Computed values

spin-polarized r2SCAN+rVV10 on geometries relaxed without spin gives a shorted capacitor of polar (Pca21) Hf0.5Zr0.5O2 (001) between Ta-ended TaN(111) electrodes (8 cation planes thick, ordered alloy, rock-salt TaN strained to fit the film, abrupt single-domain model, polarization counted from cubic fluorite, with 1/2 F added for each outermost cation at its top interface, polarized toward the top interface) (remark: not checked against measurements; an electrode reconstructed; an electrode reconstructed in the reference capacitor; includes any change in the interface's reconstruction) an energy change from the stoichiometric interface (relative to F2 at 0 K, uncorrected) of -4.39 eV per F added.
HSE06 ΔSCF on r2SCAN geometries predicts that a nearest-neighbor Si_{In}–O_{P} pair in indium phosphide (InP) (charge +2, atom: P with 1 Si at 2.30 Å and 3 In at 2.60 to 2.61 Å, 2.3 Å from the defect) (remark: such values missed their lab check, which had only other elements; one k-point can split like atoms by about 0.3 eV) has a core-level P 2p binding-energy shift (relative to the perfect crystal) of 0.74 eV.
RPBE on r2SCAN geometries predicts that gold impurity atoms dissolved in Nb4N3 (I4/mmm, No. 139) (rich limits from the elemental reference phases or the onset of spontaneous vacancy formation, neglecting secondary compound phases) (remark: the same calculation in r2SCAN missed its lab check; this route is in doubt) has an equilibrium activation energy of diffusion by Nb vacancies, from its most stable site (Nb-rich) of 4.32 eV and an equilibrium activation energy of diffusion by Nb vacancies, from its most stable site (N-rich) of 2.95 eV.
PBEsol predicts that antipolar orthorhombic (Pbca) Hf0.5Zr0.5O2 with Be on 3.12% of the cation sites and compensating vacancies on 1.56% of the O sites (clamped to the polar phase's (001) plane at -2% biaxial strain, in its own lowest orientation, one quasi-random Zr16Hf15BeO63 cell) (remark: not checked against measurements) has an energy relative to the polar Pca21 film of -35.5 meV per formula unit.
r2SCAN on r2SCAN+rVV10 geometries predicts that the reaction La-O + H2 → La-H + H-O of one molecule with one La-O bond in amorphous phase of La2O3 (one 2.39 Å bond screened for low saddle-point and product energies, nearest neighbours 6 O for the attacked La and 3 La for the leaving O, whose remaining bonds lie 105° and 106° from this one) (remark: the same calculation in r2SCAN+rVV10 missed its lab check on reaction energies; a learned potential made the glass; other bonds change too; the search is unsure in glasses with a metal; the attacked bond doesn't fully break) has a reaction energy (from the free gas and the empty glass, negative if favourable) of -0.70 eV.
RPBE on rescaled PBEsol geometries predicts that a foreign Ru atom on the (111) crystal face of iridium (Ir) (Fm-3m, No. 225) (referenced to ruthenium replacing a surface-layer iridium atom in the middle of the terrace, one solute per 8.1 Å of step, on unreconstructed vicinal (332) with terraces of width 12.5 Å and close-packed B steps exposing triangular microfacets) (remark: not checked against measurements) has a site energy (in place of a step-edge Ir atom) of -0.04 eV, a site energy (in place of a top-layer Ir atom at the step's foot) of -0.12 eV, a site energy (attached to the step as an adatom, with the extra Ir atom at the bulk's energy) of 0.66 eV and a site energy (as an adatom on the terrace, with the extra Ir atom at the bulk's energy) of 1.43 eV.
r²SCAN gives cleavage through a sheet of In on Ru sites in the (0001) plane of Ru (P63/mmc) (3.95 In per nm² or 1 per 4 primitive cells of the plane, neutral cell, cut between atomic planes 2.13 Å apart) (remark: not checked against measurements; r2SCAN probably overstates the clean faces' magnetism) a change in the rigid work of separation per In atom (from the pure crystal's) of -1.87 eV, a peak traction (in rigid separation) of 32.4 GPa and a relative change in the peak traction (from the pure crystal's) of -18.1 %.
LDA gives polar orthorhombic (Pca21) ZrO2 with N on 3.12% of the anion sites and compensating vacancies on 1.56% of the O sites ((111) film at +2% biaxial strain, Zr32O61N2 cell, lowest unconstrained path found for polarization reversal in 32 formula units) (remark: not checked against measurements; its saddle is one of uniform reversal) a switching barrier of 14.3 meV per formula unit.
r2SCAN ΔSCF predicts that the O atom (of those within 4 Å) whose 1s level changes most at an O vacancy (charge +2) in amorphous oxide of In and Ga in the atomic ratio 1:2 (remark: not checked against measurements; a learned potential made the glass; without the cell's charged background, about 0.2 eV higher per unit of positive charge; some sites include a lasting rearrangement of the glass) has a core-level O 1s binding-energy shift (relative to its element's mean in the defect-free film, mean over 37 sites) of 0.38 eV, a core-level O 1s binding-energy shift (relative to its element's mean in the defect-free film, lowest of 37 sites) of -0.58 eV, a core-level O 1s binding-energy shift (relative to its element's mean in the defect-free film, highest of 37 sites) of 1.14 eV, a core-level O 1s binding-energy shift (relative to its element's mean in the defect-free film, mean over the 8 sites where it's bonded to 3 Ga) of 0.73 eV, a core-level O 1s binding-energy shift (relative to its element's mean in the defect-free film, mean over the 5 sites where it's bonded to 2 In and 1 Ga) of -0.02 eV and a core-level O 1s binding-energy shift (relative to its element's mean in the defect-free film, mean over the 6 sites where it's bonded to 2 In and 2 Ga) of 0.45 eV.
optB88-vdW//rev-vdW-DF2 gives CF3CHO adsorbed on the Rh (100) facet (remark: the same calculation in rev-vdW-DF2 missed its lab check on binding energies) a harmonic free energy of adsorption at 10 Pa (200 °C) of -0.15 eV, a harmonic free energy of adsorption at 10 Pa (300 °C) of 0.14 eV and a harmonic free energy of adsorption at 10 Pa (400 °C) of 0.42 eV.
RPBE//r2SCAN+rVV10 predicts that the reaction O-H* + InMe3 → O-InMe2* + CH4 (first ligand exchange) on hydroxylated wurtzite ZnO(10-10) with 3.0 singly coordinated (terminal) OH, 3.0 bridging OH and 3.0 H2O per nm² (1.34 nm² supercell) (remark: r2SCAN+rVV10 missed its lab check on barriers; other bonds change too) has an activation barrier (from the adsorbed state) of 0.50 eV and an overall barrier (largest rise from any state to a later one, desorption included) of 0.66 eV.
PBEsol gives grain-boundary Pb in bcc Mo, S3 (112)[1-10] symmetric tilt boundary (one segregated atom for every 0.73 nm² of boundary) (remark: only its sign in r2SCAN was checked against measurements) a Rice-Wang change in the work of separation per solute atom (negative if embrittling) (solute at its most stable site on either fracture surface) of -3.31 eV.
LAK with a full core hole on r2SCAN geometries gives an O atom (neighbours Ga at 1.86 Å (which has 4 O), Ga at 1.92 Å (4 O), Ga at 1.95 Å (3 O); 2.98 Å from the defect) at an O vacancy (charge 0; the missing O was bonded to 2 Ga and 1 Zn; nearest metals Ga at 1.6 Å, Ga at 1.7 Å, Zn at 1.8 Å, Ga at 3.7 Å and Zn at 3.9 Å) in a-In–Ga–Zn–O with cation ratio In:Ga:Zn = 1:3:2 (broadened by 1 eV, energy scale aligned to the experimental peak of ZnO) (remark: such values missed their lab check; a learned potential made the glass) an onset of the O K-edge absorption (where the cross-section reaches 0.25 Mb) of 532.40 eV, a centroid of the O K-edge absorption (over 528 to 548 eV) of 538.73 eV, a peak energy of the O K-edge absorption (1st of 3 peaks) of 534.6 eV, a peak energy of the O K-edge absorption (2nd of 3 peaks) of 537.7 eV and a peak energy of the O K-edge absorption (3rd of 3 peaks) of 547.2 eV.
LAK on r2SCAN geometries gives an O atom (bonded to 2 In and 1 Zn; 2.96 Å from the defect) at an O vacancy holding one H (charge +1; as H on metal; the missing O was bonded to 4 In; nearest metals In at 1.9 Å, In at 2.4 Å, In at 2.4 Å, In at 2.8 Å and Zn at 3.5 Å) in amorphous oxide of In and Zn in the atomic ratio 2:1 (remark: such values missed their lab check; a learned potential made the glass) a quadrupole coupling C_Q of ¹⁷O of 4.10 MHz.
transition-state theory with Eckart tunneling on ωB97M-V//ωB97X-D3(BJ) predicts that the exchange reaction SiHCl(CH3)2(g) + SiH4(g) → SiH2ClCH3(g) + SiH3CH3(g) (remark: not checked against measurements) has a log10 of the rate constant in cm³ molecule⁻¹ s⁻¹ (100 °C, high-pressure limit) of -52.7, a log10 of the rate constant in cm³ molecule⁻¹ s⁻¹ (200 °C, high-pressure limit) of -44.5, a log10 of the rate constant in cm³ molecule⁻¹ s⁻¹ (300 °C, high-pressure limit) of -39.2 and a log10 of the rate constant in cm³ molecule⁻¹ s⁻¹ (400 °C, high-pressure limit) of -35.4.
r²SCAN gives an O atom (bonded to 3 In at 2.05 to 2.16 Å) in amorphous oxide of In and Zn in the atomic ratio 5:1 (quenched, defect-free, sample ID 5) (remark: such values missed their lab check; a learned potential made the glass) a quadrupole coupling C_Q of ¹⁷O of 3.80 MHz and a field-gradient asymmetry η of 0.62.